Computed values

crystal	symmetry	functional	Fe 3d partial density of states at the Fermi level per eV per Fe atom	Co 3d partial density of states at the Fermi level per eV per Co atom	Rh 4d partial density of states at the Fermi level per eV per Rh atom
Fe4CoRh	C2/m	DFT-r2SCAN	0.46	0.18	0.24